DFT results

DFT-r2SCAN run on Mg4Pt3Au(001) surface (P4/mmm, #123), a half layer of Au termination above Mg finished: work function Φ = 4.3 eV
r2SCAN+U run on YVxAl1−xO3 (x = 0.75) (Pnma, #62), random substitutional alloy finished: mean atomic volume = 11 Å3/atom
DFT-r2SCAN run on La3Cu(001) surface (Cmcm, #63), La termination above LaCu finished: work function Φ = 2.9 eV
r2SCAN+rVV10 with HSE06 band edges run on Bi2Se2S (Pnma, #62), N on the S site, in the growth limit that most favours this defect finished: defect formation energy ΔHD,q (q = +3, EF = EV) = 1.54 eV, defect formation energy ΔHD,q (q = +2, EF = EV) = 1.94 eV, defect formation energy ΔHD,q (q = +1, EF = EV) = 2.48 eV, defect formation energy ΔHD,q (q = -1, EF = EV) = 3.59 eV